Simulation summary

## a-ZrO$_2$ on a-SiO$_2$, Zr atom (bonded to 7 O at 1.98 to 2.39 Å; 2.9 Å from the defect's centre; 0.9 Å into the amorphous ZrO2 from the interface) at an O vacancy (charge +1; spin moment 1 μB; 2.8 Å into the amorphous ZrO2 from the interface) in a stack
PBEsol ΔSCF on HSE06 geometries results
remark: atoms' shifts narrowly missed their lab check; one small model of the interface; includes a wider rearrangement of the stack; atoms move off their sites
Zr 3d initial-state shift referenced to the same atom without the defect: 0.19 eV
core-hole screening contribution to the Zr 3d shift with respect to the same atom in the absence of the defect: -0.81 eV